Simulation summary

* Ca₃Au₂In₃ (space group P-62m, no. 189): r2SCAN meta-GGA elastic constant C11 83.2 GPa, elastic constant C12 42.6 GPa, elastic constant C13 38.5 GPa, elastic constant C33 55.8 GPa, elastic constant C44 32.4 GPa
* La₅Sn₂C₂ (space group Pbam, no. 55): r2SCAN meta-GGA elastic constant C11 61.3 GPa, elastic constant C12 35.6 GPa, elastic constant C13 44.6 GPa, elastic constant C22 82.1 GPa, elastic constant C23 42.4 GPa, elastic constant C33 98.1 GPa